Formula & Symmetry & Functional & Remark & Highest phonon wavenumber at q = 0 (without LO–TO splitting) [cm⁻¹] \\
\hline
NaYSe2 & R-3m & PBEsol & without LO-TO splitting & 218 \\
Ta2Nb2AsP3 & Pmm2 & PET-OMat-S (machine-learned potential) & without LO-TO splitting & 379 \\
Tl3AsSe3 & R3m & HSE03 & without LO-TO splitting & 246 \\
Co3AsTe4 & I-42m & PET-OMat-S (machine-learned potential) & without LO-TO splitting & 249 \\